| crystal | system | method | remark | result |
|---|---|---|---|---|
| amorphous Ga-Zn-O with Ga:Zn = 5:1 | O atom (bonded to 3 Ga at 1.84 to 1.96 Å), defect-free, quenched sample 8 | r2SCAN with semicore states | such values missed their lab check; a learned potential made the glass | C_Q(¹⁷O) 4.86 MHz |
| a-InGaZnO (In:Ga:Zn = 3:1:1) | O atom (bonded to 2 In and 1 Ga; 3.73 Å from the defect) at an O vacancy with one H 2.8 Å away (charge -1; as H on metal; the missing O was bonded to 3 In and 1 Ga; the metals nearest to the vacant site are Ga at 1.4 Å, In at 2.0 Å, In at 2.5 Å, In at 3.6 Å and Ga at 3.9 Å) | HSE06 on r2SCAN geometries | such values missed their lab check; a learned potential made the glass; metals trap two of the electrons, and in HSE06 such forms are almost never as stable as charge +1 | C_Q(¹⁷O) 5.59 MHz |
| amorphous In-Ga-O with In:Ga = 1:2 | O atom (neighbours Ga at 1.91 Å (which has 4 O), Ga at 1.92 Å (4 O), In at 2.26 Å (5 O); 1.64 Å from the defect) at an O vacancy (charge +2; the missing O was bonded to 3 Ga; nearest metals Ga at 1.9 Å, Ga at 2.1 Å, Ga at 2.4 Å, Ga at 3.1 Å and In at 3.3 Å) | r²SCAN | such values missed their lab check; a learned potential made the glass; the sign means little, as η is near 1 | C_Q(¹⁷O) 4.70 MHz; η$_Q$ 0.93 |
| a-InGaZnO (In:Ga:Zn = 2:1:3) | O atom (bonded to 2 In, 1 Ga and 1 Zn at 1.87 to 2.49 Å), defect-free, quenched sample 6 | LAK on r2SCAN geometries | such values missed their lab check; a learned potential made the glass | C_Q(¹⁷O) 3.85 MHz |
| amorphous In-Ga-Zn oxide (In:Ga:Zn = 1:1:4) | O atom (bonded to 2 Ga and 1 Zn; 3.35 Å from the defect) at an O vacancy holding one H (charge -1; as H on metal; the missing O was bonded to 1 Ga and 2 Zn; nearest metals Ga at 1.6 Å, Zn at 1.7 Å, Zn at 2.3 Å, Zn at 3.1 Å and Zn at 3.2 Å) | r²SCAN | such values missed their lab check; a learned potential made the glass; metals trap two of the electrons, and in HSE06 such forms are almost never as stable as charge +1 | C_Q(¹⁷O) 2.60 MHz; η$_Q$ 0.55 |
| amorphous Ga-Zn-O with Ga:Zn = 2:1 | O atom (bonded to 3 Ga; 3.11 Å from the defect) at an O vacancy holding two H (charge +2; as one H on metal and a hydroxyl; the missing O was bonded to 2 Ga and 2 Zn; nearest metals Ga at 1.7 Å, Ga at 2.3 Å, Zn at 2.4 Å, Zn at 2.5 Å and Ga at 3.5 Å) | HSE06 on r2SCAN geometries | such values missed their lab check; a learned potential made the glass; the sign means little, as η is near 1 | C_Q(¹⁷O) 4.06 MHz |
| a-InGaZnO (In:Ga:Zn = 1:4:1) | O atom (of a hydroxyl; neighbours Ga at 1.93 Å (which has 5 O), In at 2.30 Å (6 O); H at 0.967 Å; 0.97 Å from the defect) at interstitial H (charge +1; as a hydroxyl; nearest metals Ga at 2.4 Å, In at 2.8 Å, Ga at 2.8 Å, Ga at 3.0 Å and In at 3.1 Å) | r²SCAN | such values missed their lab check; a learned potential made the glass; the sign means little, as η is near 1 | C_Q(¹⁷O) 7.46 MHz; η$_Q$ 0.80 |
| a-InGaZnO (In:Ga:Zn = 2:3:1) | O atom (bonded to 1 In, 2 Ga and 1 Zn at 1.89 to 2.18 Å), defect-free, quenched sample 7 | r2SCAN with semicore states | such values missed their lab check; a learned potential made the glass; the sign means little, as η is near 1 | C_Q(¹⁷O) 2.10 MHz |
| amorphous In-Zn-O with In:Zn = 5:1 | O atom (bonded to 2 In and 2 Zn at 1.89 to 2.45 Å), defect-free, quenched sample 6 | LAK on r2SCAN geometries | such values missed their lab check; a learned potential made the glass | C_Q(¹⁷O) 3.05 MHz |
| amorphous Ga-Zn-O with Ga:Zn = 1:5 | O atom (bonded to 4 Zn; 3.35 Å from the defect) at an O vacancy holding one H (charge +1; as H on metal; the missing O was bonded to 4 Zn; nearest metals Zn at 1.6 Å, Zn at 2.0 Å, Zn at 2.1 Å, Zn at 2.9 Å and Zn at 3.5 Å) | HSE06 on r2SCAN geometries | such values missed their lab check; a learned potential made the glass | C_Q(¹⁷O) -1.82 MHz |
| amorphous In-Zn oxide (In:Zn = 1:2) | O atom (bonded to 1 In and 3 Zn; to 2 In and 2 Zn without the defect; 3.69 Å from the defect) at interstitial H (charge -1; as a hydroxyl; nearest metals Zn at 2.7 Å, In at 2.7 Å, Zn at 2.8 Å, Zn at 3.1 Å and Zn at 3.1 Å) | r²SCAN | such values missed their lab check; a learned potential made the glass; it may ionize in a larger cell; metals trap two of the electrons, and in HSE06 such forms are almost never as stable as charge +1; includes a lasting rearrangement of the glass | C_Q(¹⁷O) -2.40 MHz; η$_Q$ 0.72 |
| a-InGaZnO (In:Ga:Zn = 1:2:1) | O atom (bonded to 2 Ga and 1 Zn; 3.88 Å from the defect) at an O vacancy holding one H (charge -1; as H on metal; the missing O was bonded to 2 In, 1 Ga and 1 Zn; nearest metals Zn at 1.9 Å, In at 2.3 Å, In at 2.3 Å, Ga at 2.5 Å and In at 3.4 Å) | r²SCAN | such values missed their lab check; a learned potential made the glass; it may ionize in a larger cell; metals trap two of the electrons, and in HSE06 such forms are almost never as stable as charge +1 | C_Q(¹⁷O) 4.88 MHz; η$_Q$ 0.40 |
| a-InGaZnO (In:Ga:Zn = 5:1:3) | O atom (bonded to 2 In and 1 Zn; 2.82 Å from the defect) at an O vacancy (charge +2; the missing O was bonded to 2 In and 2 Zn; nearest metals Zn at 2.4 Å, In at 2.6 Å, Zn at 2.6 Å, In at 2.7 Å and In at 3.3 Å) | HSE06 on r2SCAN geometries | such values missed their lab check; a learned potential made the glass; includes a lasting rearrangement of the glass | C_Q(¹⁷O) 6.34 MHz |
| amorphous In-Ga-O with In:Ga = 2:1 | O atom (bonded to 1 In and 2 Ga; 3.67 Å from the defect) at interstitial H (charge +1; as a hydroxyl; nearest metals In at 2.5 Å, In at 2.6 Å, In at 2.8 Å, Ga at 2.9 Å and In at 3.0 Å) | r²SCAN | such values missed their lab check; a learned potential made the glass; includes a lasting rearrangement of the glass | C_Q(¹⁷O) 5.75 MHz; η$_Q$ 0.45 |
| a-InGaZnO (In:Ga:Zn = 3:2:1) | O atom (neighbours Ga at 1.87 Å (which has 5 O), In at 2.22 Å (6 O), In at 2.24 Å (5 O), In at 2.28 Å (5 O); 2.54 Å from the defect) at interstitial H (charge -1; as H on metal; nearest metals In at 1.8 Å, Ga at 2.4 Å, Ga at 2.9 Å, In at 2.9 Å and Zn at 3.0 Å) | LAK on r2SCAN geometries | such values missed their lab check; a learned potential made the glass; usually not the lowest form at this charge | C_Q(¹⁷O) 1.42 MHz; η$_Q$ 0.72 |
| amorphous In-Ga-O with In:Ga = 1:1 | O atom (bonded to 2 In and 2 Ga at 1.93 to 2.39 Å), defect-free, quenched sample 6 | LAK on r2SCAN geometries | such values missed their lab check; a learned potential made the glass | C_Q(¹⁷O) -2.85 MHz |